Calculated properties

| Crystal | Space group | Method | Result | observed |
|---|---|---|---|---|
| Pt5PdSc6 | Cmmm | DFT (r2SCAN) | plasma frequency 6.21 eV; √⟨v_F²⟩ 6.91 ×10⁵ m/s; product of resistivity and mean free path 9.04 ×10⁻¹⁶ Ω m²; smallest intraband plasma frequency 6.09 eV; largest principal plasma frequency 6.36 eV; best-axis ρλ 8.73 ×10⁻¹⁶ Ω m² | - |
| InZn2AgS4 | I-42m | DFT (r2SCAN) | S NQCC (absolute value) 9.21 MHz; highest nuclear quadrupole resonance frequency of sulfur 5.05 MHz | - |
| Y6PN2S2 | C2/m | DFT (r2SCAN) | density of electronic states at εF 0.38 per eV per atom | - |
| Cu5Pd2Rh | I4/mmm | DFT (r2SCAN) | density of electronic states at εF 0.61 per eV per atom | - |
| CoYLa2Sr | P4/mmm | DFT (r2SCAN) | plasma frequency 2.81 eV; √⟨v_F²⟩ 3.54 ×10⁵ m/s; product of resistivity and mean free path 22.9 ×10⁻¹⁶ Ω m²; smallest intraband plasma frequency 2.70 eV; largest principal plasma frequency 2.87 eV; best-axis ρλ 22.6 ×10⁻¹⁶ Ω m² | - |
| SnZnHf4C2 | P-6m2 | DFT (r2SCAN) | Vzz at the C nucleus 0.18 ×10²¹ V/m²; asymmetry parameter η of the C EFG tensor 0.00 | - |
| RuCoW | Ima2 | DFT (r2SCAN) | total magnetic moment per atom 0.17 μ_B/atom | - |
| Al13In3S21 | Cm | DFT (r2SCAN) | second-order elastic constant C11 57.6 GPa; second-order elastic constant C12 18.4 GPa; second-order elastic constant C13 9.4 GPa; second-order elastic constant C22 52.2 GPa; second-order elastic constant C23 9.7 GPa; second-order elastic constant C33 67.2 GPa | - |
| C10H7N3 | P-1 | r²SCAN+rVV10 | nearest-neighbour C–H distance 1.08 Å; nearest-neighbour C–N distance 1.16 Å | - |
| Zn4MnZr5 | P4/mmm | DFT (r2SCAN) | bulk elastic modulus 103 GPa | - |
| C10H12N2O5 | P2_1 | r²SCAN+rVV10 shifted to the HSE06 gap | real part of the refractive index at 589 nm with the electric field 51° off the a axis 1.67; refractive index nb at 589 nm 1.74; refractive index at 37° from [001] at a wavelength of 589 nm 1.82 | - |
| Al3Cu2IrSc3 | P-62m | DFT (r2SCAN) | Sc 3d partial density of states at the Fermi level per eV per Sc atom 1.17; Ir 5d partial density of states at the Fermi level per eV per Ir atom 0.51; Cu 3d partial density of states at the Fermi level per eV per Cu atom 0.11; Al 3p partial density of states at the Fermi level per eV per Al atom 0.55 | - |
| Cu2Sr2S3 | C2/m | DFT (r2SCAN) | c-axis electron effective mass 0.24 m_e; effective electron mass in the b direction 0.41 m_e; effective electron mass along a* 0.47 m_e | - |
| ordered Sr0.5Ca0.5AgZn | P-3m1 | DFT (r2SCAN) | resistivity × MFP, worst axis 31.4 ×10⁻¹⁶ Ω m² | - |
| Au2AgMg3Sc2 | P-4m2 | DFT (r2SCAN) | plasma frequency 4.24 eV; √⟨v_F²⟩ 5.12 ×10⁵ m/s; product of resistivity and mean free path 15.0 ×10⁻¹⁶ Ω m²; smallest intraband plasma frequency 3.96 eV; largest principal plasma frequency 4.38 eV; best-axis ρλ 14.3 ×10⁻¹⁶ Ω m² | - |
| AgAuC4N4 | P2/c | DFT (r2SCAN) | second-order elastic constant C11 59.8 GPa; second-order elastic constant C12 24.7 GPa; second-order elastic constant C13 37.2 GPa; second-order elastic constant C22 16.7 GPa; second-order elastic constant C23 16.9 GPa; second-order elastic constant C33 28.7 GPa | - |
| BaPt2Sb2 | P4/nmm | DFT (r2SCAN) | V/N 24.3 Å³ per atom | - |
| Cu4Mg8La | I4/mmm | DFT (r2SCAN) | hyperbolic window width 0.00 eV; average interband dielectric loss factor ε″ over the 800–2500 nm band 52 | - |
| SrNi4As2 | Cmmm | DFT (r2SCAN) | total magnetic moment per atom 0.08 μ_B/atom | - |
| RbMnSn2Cl8 | P-1 | r²SCAN+U+rVV10 | nearest-neighbour Mn–Cl distance 2.29 Å; nearest-neighbour Sn–Cl distance 2.56 Å; nearest-neighbour Rb–Cl distance 3.30 Å | - |
| Bi2Y3Se | P-3m1 | r²SCAN+rVV10 | L* 69; a* coordinate in CIELAB color space -2; yellowness (b*) 1; C* (CIELAB color) 2 | - |
| Pd2ScY | P4/mmm | DFT (r2SCAN) | Vzz at the Pd nucleus -3.56 ×10²¹ V/m²; asymmetry parameter η of the Pd EFG tensor 0.95; Pd NQCC (absolute value) 56.9 MHz; highest nuclear quadrupole resonance frequency of palladium 15.2 MHz | - |
| In3Ni2Y | Cmcm | DFT (r2SCAN) | ⟨q_Bader⟩(Y) 1.54 e; ⟨q_Bader⟩(Ni) -0.67 e; ⟨q_Bader⟩(In) -0.07 e | - |
| monoclinic As2Se3 | P2_1/c | GW (G0W0 from r²SCAN) | calculated VBM–CBM gap 2.20 eV | optical gap 2.0 eV (monoclinic, single crystal, 10 K, direct-transition fit to absorption edge) |